First-principles data

Within TASK on r²SCAN geometries, Zn2SnO4 (P4122) with 6.25% Ti substitution for Zn (1.5×10²¹ cm⁻³) (periodic array of neutral dopants, site beside 6 O, at the undoped r2SCAN lattice, site symmetry 2, no spin-orbit coupling) (remark: not checked against measurements) is found to have an unfolded-band spectral weight at kF of 75 %, a fraction of the band's weight on titanium at the Fermi surface of 15 % and a projected weight of the undoped band on the atom to be replaced, at the Fermi surface of 0.9 %.

Within TASK on r²SCAN geometries, heavily cadmium-doped GaAlAs2 (P-4m2) with 12.5% aluminum-site substitution (1.4×10²¹ cm⁻³) (ordered alloy, periodic array of neutral dopants, at the undoped r2SCAN lattice, no spin-orbit coupling) (remark: not checked against measurements) is found to have an unfolded-band spectral weight at kF of 66 %, a fraction of the band's weight on cadmium at the Fermi surface of 7.2 % and a projected weight of the undoped band on the atom to be replaced, at the Fermi surface of 1.0 %.

Si3Ge (P-4m2) with Tl on 4.17% of the Si sites (1.5×10²¹ cm⁻³) (ordered alloy, periodic array of neutral dopants, site beside 2 Si and 2 Ge, at the undoped r2SCAN lattice, site symmetry mm2, no spin-orbit coupling) was studied in TASK on r²SCAN geometries (remark: not checked against measurements; another form is close in energy, and other methods may prefer it; the band is ill-defined at some k-points), where its unfolded-band spectral weight at kF equals 64 %, its fraction of the band's weight on thallium at the Fermi surface equals 12 % and its projected weight of the undoped band on the atom to be replaced, at the Fermi surface equals 2.8 %.

Within LAK on r²SCAN geometries, hexagonal ZnO (P63mc) with Bi substituting for 6.25% of the Zn atoms (2.6×10²¹ cm⁻³) (periodic array of neutral dopants, at the undoped r2SCAN lattice, no spin-orbit coupling) (remark: not checked against measurements) is found to have an unfolded-band spectral weight at kF of 53 %, a fraction of the band's weight on bismuth at the Fermi surface of 17 % and a projected weight of the undoped band on the atom to be replaced, at the Fermi surface of 2.7 %.

wurtzite CdS (P63mc) with Ga on 6.25% of the Cd sites (1.2×10²¹ cm⁻³) (periodic array of neutral dopants, at the undoped r2SCAN+rVV10 lattice, no spin-orbit coupling) was studied in LAK on r²SCAN geometries (remark: not checked against measurements), where its unfolded-band spectral weight at kF equals 70 %, its fraction of the band's weight on gallium at the Fermi surface equals 20 % and its projected weight of the undoped band on the atom to be replaced, at the Fermi surface equals 3.0 %.